[ωB97X-D3(BJ)] gaseous ScCl3(NMe3), name: trichloro(trimethylamine)scandium: Hirshfeld charge on the Sc atom = 0.46 e, Hirshfeld charge on each Cl atom = -0.27 e, Hirshfeld charge on the trimethylamine ligand = 0.35 e